r2SCAN gives Cu4HfSe4 [I-42m] an EFG Vzz (Hf) of -0.47 ×10²¹ V/m², an EFG asymmetry parameter η at the Hf site of 0.00, a magnitude of the Hf quadrupole coupling constant of 37.9 MHz, a highest nuclear quadrupole resonance frequency of hafnium of 8.13 MHz, an EFG Vzz (Se) of -4.23 ×10²¹ V/m² and an EFG asymmetry parameter η at the Se site of 0.20.
r²SCAN+rVV10 gives SiSeS [C2/m] a C11 of 19.0 GPa, a C12 of 1.8 GPa, a C13 of 5.8 GPa, a C22 of 116 GPa, a C23 of 2.7 GPa and a C33 of 20.7 GPa.